{"formula": "SnWS2Se2", "sg": "P-6m2", "xc": "DFT (LDA)", "D(E) averaged from about 0.4 eV below to about 0.4 eV above EF [states/eV per atom]": 0.350}
{"formula": "Heusler VFe2Sn", "case": "Sb incorporated on the Sn sublattice (Sb_Sn), 25% Sb doping", "xc": "DFT (PBEsol)", "remark": "not the ground state", "D(E) averaged from about 0.4 eV below to about 0.4 eV above EF [states/eV per atom]": 1.085, "electron spin polarization in an energy window around EF [%]": 39.26, "total spin moment per cell [Bohr magnetons]": 4.421, "maximum atom-resolved spin moment [Bohr magnetons]": 0.735}
{"formula": "Si2CGe", "sg": "P3m1, No. 156", "case": "neutral Si-on-Ge antisite defect (Si_Ge) (site 2 of 2), 32-atom supercell", "xc": "SCAN", "D(E) averaged from about 0.4 eV below to about 0.4 eV above EF [states/eV per atom]": 0.122}
{"formula": "Co3Cu2", "sg": "P-3m1", "case": "Ru substituting for Co (site 2 of 3), 16.7% Ru", "xc": "DFT (r2SCAN)", "D(E) averaged from about 0.4 eV below to about 0.4 eV above EF [states/eV per atom]": 0.693, "electron spin polarization in an energy window around EF [%]": -35.55, "total spin moment per cell [Bohr magnetons]": 8.502, "maximum atom-resolved spin moment [Bohr magnetons]": 1.837}